First-principles data

Within DFT (PBEsol), YTi3O6 (R3) is found to have an electronic density of states near the Fermi level (within about 0.4 eV) of 0.583 states/eV per atom, a polycrystalline shear modulus in the Voigt-Reuss-Hill approximation of 67.42 GPa, a Young's modulus (Voigt–Reuss–Hill average) of 181.8 GPa, a max. Γ phonon freq. (computed cell) of 569.9 cm⁻¹, a mixing energy relative to Ti₂O₃ and Y₂O₃ in the R-3c structure of 73.69 meV atom⁻¹ and a Hill-averaged Poisson ratio of 0.348.
Within HISS, the point defect Hᵢ× in La₂TiIr₃Si₄ (P-4m2) (30 atoms per supercell) is found to have an electronic density of states near the Fermi level (within about 0.4 eV) of 0.454 states/eV per atom.
Within DFT (PBEsol), AuInCr₄S₈ (F-43m) (remark: doubtful: the moment doesn't fit the electron count, so bands are partly filled on this k-mesh) is found to have an electronic density of states near the Fermi level (within about 0.4 eV) of 0.275 states/eV per atom, a near-E_F spin polarization of 81.12 % and a highest spin moment of any atom of 2.750 μB.
Within optB88-vdW, the point defect In_{Au} in Y₅Au₂Sb (I4/mcm) (sublattice concentration 1/8) is found to have an electronic density of states near the Fermi level (within about 0.4 eV) of 0.887 states/eV per atom.
Nb15Ru (Pm-3m) was studied in HSE06 hybrid DFT, where its electronic density of states near the Fermi level (within about 0.4 eV) equals 1.041 states/eV per atom.
Within optPBE-vdW, the point defect V_{W}× (next to 7 Nb and 1 W) in Nb₁₃W₃ (Amm2) (32 atoms per supercell) is found to have an electronic density of states near the Fermi level (within about 0.4 eV) of 1.168 states/eV per atom.
Within r2SCAN+SOC, a neutral La vacancy (3-fold site) in LaB2C (R-3m) (48-atom cell) is found to have an electronic density of states near the Fermi level (within about 0.4 eV) of 0.281 states/eV per atom.
Within HSE06 hybrid DFT, the point defect Ta_{Nb} (site 3 of 4) in Nb₈RuAl₃C₄ (Imm2) (6.25% Ta doping) is found to have an electronic density of states near the Fermi level (within about 0.4 eV) of 0.297 states/eV per atom.
Within DFT (PBEsol), the point defect Va_{V}× (8-fold site) in V₅P₃ (P6₃/mcm) (32 atoms per supercell) is found to have an electronic density of states near the Fermi level (within about 0.4 eV) of 0.917 states/eV per atom.
Ca₂YCu₉ (C2/m) was studied in DFT (PBEsol), where its electronic density of states near the Fermi level (within about 0.4 eV) equals 0.507 states/eV per atom.
The point defect V_{Cu}× in ZrCuAl₂ (P4/mmm) (32 atoms per supercell) was studied in r2SCAN meta-GGA, where its electronic density of states near the Fermi level (within about 0.4 eV) equals 0.400 states/eV per atom.
The point defect Zn_{Co} in Mn₆IrCo (P-6m2) (sublattice concentration 1/6) was studied in r2SCAN+rVV10, where its electronic density of states near the Fermi level (within about 0.4 eV) equals 1.006 states/eV per atom.
The point defect V_{W}× (site 1 of 3) in NbW₃S₃Se₅ (Cm) (24 atoms per supercell) was studied in vdW-DF-cx (remark: doubtful: the cell, or its vacuum, may be too small for this result), where its electronic density of states near the Fermi level (within about 0.4 eV) equals 0.431 states/eV per atom.
The point defect V_{Ru}× in Hf₂RuSi₂ (C2/m) (30 atoms per supercell) was studied in HSE06 hybrid DFT, where its electronic density of states near the Fermi level (within about 0.4 eV) equals 0.349 states/eV per atom.
Within vdW-DF3-opt2, Hf4CoBi2 (I4/mcm) is found to have an electronic density of states near the Fermi level (within about 0.4 eV) of 0.784 states/eV per atom.
The point defect Cu_{Pd}× in PdCu₂ (I4/mmm) (27 atoms per supercell) was studied in optPBE-vdW, where its electronic density of states near the Fermi level (within about 0.4 eV) equals 0.289 states/eV per atom.
The point defect V_{Sr}× in SrZnBi₂ (I4/mmm) (32 atoms per supercell) was studied in HSE06 hybrid DFT, where its electronic density of states near the Fermi level (within about 0.4 eV) equals 0.233 states/eV per atom.
Fe₂Pt₄Ni₃ (C2/m) was studied in r2SCAN meta-GGA, where its electronic density of states near the Fermi level (within about 0.4 eV) equals 0.762 states/eV per atom, its near-E_F spin polarization equals -59.73 % and its highest spin moment of any atom equals 3.373 μB.
Within r2SCAN meta-GGA, Fe₂Al₃ (I4/mmm) is found to have an electronic density of states near the Fermi level (within about 0.4 eV) of 0.839 states/eV per atom, a near-E_F spin polarization of -18.32 % and a highest spin moment of any atom of 0.117 μB.
TiAl2 (I41/amd) was studied in DFT-LDA, where its electronic density of states near the Fermi level (within about 0.4 eV) equals 0.454 states/eV per atom.
Within SG4, the point defect V_{Nb}× (site 2 of 3) in Zr₂Nb₅C₃ (R-3m) (40 atoms per supercell) is found to have an electronic density of states near the Fermi level (within about 0.4 eV) of 0.755 states/eV per atom.
The point defect Pt_{La}× in Mg₂LaPt₂ (P4/mmm) (30 atoms per supercell) was studied in r2SCAN+D3(BJ)-ATM, where its electronic density of states near the Fermi level (within about 0.4 eV) equals 0.433 states/eV per atom.
Np4SO3 (Pm-3m) was studied in TASK (remark: doubtful), where its electronic density of states near the Fermi level (within about 0.4 eV) equals 0.966 states/eV per atom and its near-E_F spin polarization equals 68.40 %.
Within BEEF-vdW, the point defect Al_{Pt}× (site 1 of 2) in Pt₃Cu₂Al₁₀ (C2/m) (45 atoms per supercell) is found to have an electronic density of states near the Fermi level (within about 0.4 eV) of 0.333 states/eV per atom.
Within r2SCAN+SOC, the point defect V_{Nb}× in NbPtCu (P-6m2) (36 atoms per supercell) is found to have an electronic density of states near the Fermi level (within about 0.4 eV) of 0.632 states/eV per atom.
Within rVV10, As substituting for Se (site 4 of 7) in Hf2Zr3Se7Te3 (P1) (1 in 14) is found to have an electronic density of states near the Fermi level (within about 0.4 eV) of 0.202 states/eV per atom.
Within DFT (PBEsol), the point defect V_{Au}× (site 2 of 3) in MnAu₇ (I4/mmm) (32 atoms per supercell) is found to have an electronic density of states near the Fermi level (within about 0.4 eV) of 0.400 states/eV per atom, a total magnetic moment per cell of 0.045 μB, a highest spin moment of any atom of 4.227 μB and a near-E_F spin polarization of 0.52 %.
Within r2SCAN meta-GGA, the point defect Pd_{Co} (site 4 of 7) in IrCo₆ (P-6m2) (2.08% Pd doping) is found to have an electronic density of states near the Fermi level (within about 0.4 eV) of 0.853 states/eV per atom, a near-E_F spin polarization of -56.15 %, a total magnetic moment per cell of 86.6 μB and a highest spin moment of any atom of 1.934 μB.
The point defect Mg_{Ir}× in MgYIr₄ (F-43m) (24 atoms per supercell) was studied in DFT (PBEsol), where its electronic density of states near the Fermi level (within about 0.4 eV) equals 0.695 states/eV per atom.
The point defect As_{Ru} in B2 RuAl (3.7% As doping) was studied in BEEF-vdW, where its electronic density of states near the Fermi level (within about 0.4 eV) equals 0.762 states/eV per atom.
Within rVV10, YTa₁₅Se₈ (I4mm) is found to have an electronic density of states near the Fermi level (within about 0.4 eV) of 0.595 states/eV per atom.
The point defect Pb_{Ga} in Sr₆RhGa₂ (P31m) (sublattice concentration 1/6) was studied in AM05, where its electronic density of states near the Fermi level (within about 0.4 eV) equals 0.762 states/eV per atom.